DFT results

[HSE06 hybrid DFT] Pt2NiZn [No. 139], (100) surface, 9.7 Å slab: magnetic moment = 0.40 Bohr magnetons per atom